Computed values

With WC, we obtain for PdZrBa2O6 (Fm-3m, No. 225) a calculated Eg (direct) of 1.105 eV.
With LDA, we obtain for GaAlPAs (R3m) (-3% uniaxial strain along [0001]) a calculated Eg (direct) of 0.898 eV.
Calculations on AlInCl6 (C2, No. 5) (ε_biax = +0.5% in the (001) plane) with HSE06+D3 yield a calculated Eg (direct) of 5.378 eV, a strain energy of 0.197 meV/atom and a ⟨σ∥⟩ (tension positive) of 0.376 GPa.
With GW (G₀W₀@PBE), we obtain for BeBa2N2 (I4/mmm, No. 139) (uniaxial strain ∥ [100]: -1.5%) a calculated Eg (direct) of 1.661 eV.
Calculations on AlYO3 (Pnma, No. 62) (ε_biax = -1.6% in the (001) plane) with mBEEF yield a calculated Eg (direct) of 6.273 eV.
Calculations on wurtzite InN (P63mc) (-4.5% biaxial strain in the (10-10) plane, other dimensions held) with mBJ yield a calculated Eg (direct) of 1.053 eV. In experiments on unstrained InN (P63mc), the band gap is 0.67 eV.
With HSE06, we obtain for Sc2In2AlN5 (R-3m) (at 4.5 GPa) a calculated Eg (direct) of 3.133 eV.
With LMBJ, we obtain for lime (CaO) (strained +1.5% in shear between [110] and [001]) a calculated Eg (direct) of 5.732 eV. Experiment gives unstrained CaO (NaCl type, Fm-3m) a smallest direct gap of 6.88 eV (single crystal, 2 K, direct gap at X point).
Calculations on Ga2AlAs3 (Pmm2) with r²SCAN yield a calculated Eg (direct) of 1.385 eV.
Calculations on Ga3AlPAs3 (R3m) with r2SCAN0 yield a calculated Eg (direct) of 2.904 eV.
Calculations on stannite-type ZnAg2GeS4 with HSE06 yield a calculated Eg (direct) of 1.729 eV and a directional harmonic mean hole mass ⟨1/mh*⟩⁻¹ of 0.452 m0. As measured, it has a band gap of 2.5 eV (tetragonal).
Calculations on SbNbO4 (Cmc21, No. 36) (ε_biax = -1.6% in the (001) plane) with HSE06 yield a calculated Eg (direct) of 3.575 eV, a strain energy of 5.100 meV/atom and a ⟨σ∥⟩ (tension positive) of -3.683 GPa. Experimentally, unstrained SbNbO4 (Pna21) has a band gap of 3.1 eV (powder).
With RS-DDH+SOC, we obtain for ZrLi2Na2O4 (C2/m, No. 12) a calculated Eg (direct) of 6.378 eV.
Calculations on GaAl2BP4 (P3m1) with r2SCAN50 yield a calculated Eg (direct) of 3.809 eV.
Calculations on InAlSb2 (I-42d) with r²SCAN yield a calculated Eg (direct) of 0.995 eV.
Calculations on AlGa2InAs4 (P-4m2, No. 115) with M06-HF yield a calculated Eg (direct) of 5.609 eV.
Calculations on BiGa2SbO8 (Immm, No. 71) with HSE06 yield a calculated Eg (direct) of 1.760 eV and a directional harmonic mean hole mass ⟨1/mh*⟩⁻¹ of 1.347 m0.
With PBEsol, we obtain for TlPtHfLi (F-43m, No. 216) a calculated Eg (direct) of 1.854 eV.
Calculations on Ba2CN2O (R-3m) with HSE06 yield a calculated Eg (direct) of 4.174 eV.
With sX-LDA, we obtain for ZnCu2GeTe3S (Cm, No. 8) (uniaxial strain ∥ [010]: +1.2%) a calculated Eg (direct) of 0.482 eV.
With M06-2X, we obtain for AlBN2 (Pmn21) a calculated Eg (direct) of 8.915 eV.
With HSE06, we obtain for TiHgCu2Te4 (I-42m, No. 121) a calculated Eg (direct) of 0.948 eV.
Calculations on B3N2As (R32) (on the lattice of B3N2P) with SCAN0 yield a calculated Eg (direct) of 3.427 eV.
Calculations on Zr2HfC3 (P3m1, No. 156) with DD-RSH-CAM yield a calculated Eg (direct) of 0.839 eV.